Formula; System; Theory; Average Born effective charge of Y [e]; Average Born effective charge of Hf [e]; Average Born effective charge of O [e]
HfO2:Y (Pca2₁, Y on 12.5% of cation sites, 3.12% of O sites vacant for charge balance), dopants filling adjacent (010) cation planes in turn; σ = 0, Hf28Y4O62 supercell; r²SCAN+rVV10; 3.96; 5.12; -2.57